Crystal  Space group  Theory  Result  experimental value
Ca2MgS3  Immm, #71  DFT-r2SCAN  volume per atom 21.3 Å^3/atom  -
La3Ir  Cmcm  DFT-r2SCAN  μ_0M 0.021 T; spin polarization P at the Fermi energy 4 %  -
Al2O3  P2_1/c, #14  r²SCAN shifted to the HSE06 gap  long-wavelength index of refraction 1.64; optical permittivity ε_opt 2.68; n(589 nm) 1.65; double refraction at long wavelengths 0.026; birefringence value (Δn) at λ = 589 nm 0.027; Abbe number 72  Al2O3 (amorphous): electronic permittivity 3.2; Al2O3 (phase not stated): refractive index 1.76 (mean index); Al2O3 (sapphire, R-3c): size of the birefringence 0.008 (single crystal, at 1053 nm)
La2Pt4GaSi3  P-4m2, #115  DFT-r2SCAN  occupation n_5d per La atom 2.2; centroid of the occupied La 5d PDOS (E_F = 0) -2.93 eV; occupation n_4f per La atom 0.2; centroid of the occupied La 4f PDOS (E_F = 0) -2.36 eV; occupation n_5d per Pt atom 8.9; centroid of the occupied Pt 5d PDOS (E_F = 0) -4.07 eV  -
Hf3NbRh2  P4/mmm  DFT-r2SCAN  d_NN(Hf–Rh) 2.79 Å; d_NN(Hf–Nb) 2.93 Å  -
Cs2AcPu2O7  P1, #1  DFT-r2SCAN  energy above hull (E_hull) 23 meV atom⁻¹; atomization energy per atom 5.57 eV/atom; crystallographic density D_x 7.96 g/cc; formation energy E_f calculated with spin–orbit coupling (SOC) -3.001 eV/atom  -
C12H14N2O3  P-1, #2  r²SCAN+rVV10  C11 18.8 GPa; C12 13.3 GPa; C13 12.7 GPa; C22 27.7 GPa; C23 7.6 GPa; C33 19.1 GPa  -
RhCuGa2  Cmme, #67  DFT-r2SCAN  plasma frequency ω_p 2.29 eV; RMS Fermi velocity 5.00 ×10⁵ m/s; ρλ 53.9 ×10⁻¹⁶ Ω m²; ω_p,min 2.12 eV; maximum plasma frequency 2.51 eV; best-axis ρλ 38.8 ×10⁻¹⁶ Ω m²  -
SrHfO3  Imma, #74  DFT-r2SCAN  E(VB) − E(VB−1) 0.00 eV  -
Y2O2(SO4)  I-42m, #121  DFT-r2SCAN  volume per atom 12.7 Å^3/atom  -
ScWSi  Pnma  DFT-r2SCAN  small-sphere absorption in water over the 400–700 nm range 12 μm²/μm³; small-sphere absorption in water over the 700–1350 nm range 4.7 μm²/μm³  -
TiCoNiGa  F-43m  DFT-HSE06  calculated energy band gap 0.00 eV  -